| Compound | Symmetry | Method | Highest longitudinal piezoelectric stress constant [C m⁻²] | Maximum longitudinal piezoelectric coefficient d33 [pC/N] | Maximum piezoelectric voltage constant g33 [mV m/N] | Maximum shear piezoelectric coefficient [pC/N] | dh [pC/N] | Maximum thickness-mode coupling k_t² for longitudinal bulk acoustic waves [%] |
|---|---|---|---|---|---|---|---|---|
| BaGa12O19 (barium hexagallate) | P6_3mc | DFT-r2SCAN | 0.97 | 4.2 | 29.6 | 3.9 | 2.8 | 2.5 |